DFT results

With PBEsol (partly with r2SCAN force constants) + T-matrix and Boltzmann transport, we obtain for the Ti_C defect in 4H-silicon carbide in P6₃mc (polytype 4H, h site, charge q = +2, relaxed off-site into a configuration resembling Ti_i–V_C, free-carrier scattering omitted, defect density 1e20/cm³) (remark: the same calculation in r2SCAN missed its lab check on dopants that give free carriers; the defect's scattering is probably a little low; from a small supercell, whose images affect the defect strongly) a 300 K lattice thermal conductivity k_⊥c of 147 W m⁻¹ K⁻¹ and a lattice contribution to the thermal conductivity in the c direction at 300 K of 138 W m⁻¹ K⁻¹.